Compound; Space group; Theory; Result
hexagonal CaNi3AgB; No. 191; r²SCAN; "resistivity ρa at T = 300 K 22 μΩ·cm; resistivity ρc at T = 300 K 6.0 μΩ·cm"
tetragonal ScPd6Sb; No. 123; r²SCAN; "resistivity ρa at T = 300 K 33 μΩ·cm; resistivity ρc at T = 300 K 42 μΩ·cm"
orthorhombic Li2Nd2Si3; No. 63; r²SCAN; "resistivity ρa at T = 300 K 47 μΩ·cm; 300 K resistivity in the b direction 89 μΩ·cm; resistivity ρc at T = 300 K 47 μΩ·cm"
hexagonal BaIr2In9; No. 191; r²SCAN; "resistivity ρa at T = 300 K 43 μΩ·cm; resistivity ρc at T = 300 K 23 μΩ·cm"
trigonal Ni2PdSb6; No. 162; r²SCAN; "resistivity ρa at T = 300 K 23 μΩ·cm; resistivity ρc at T = 300 K 17 μΩ·cm"
tetragonal CaSc2Pd3; No. 123; r²SCAN; "resistivity ρa at T = 300 K 10 μΩ·cm; resistivity ρc at T = 300 K 11 μΩ·cm"
tetragonal Ta3B2; No. 127; r²SCAN; "resistivity ρa at T = 300 K 11 μΩ·cm; resistivity ρc at T = 300 K 6.7 μΩ·cm"
tetragonal Pt5ZnAs; No. 123; r²SCAN; "resistivity ρa at T = 300 K 25 μΩ·cm; resistivity ρc at T = 300 K 24 μΩ·cm"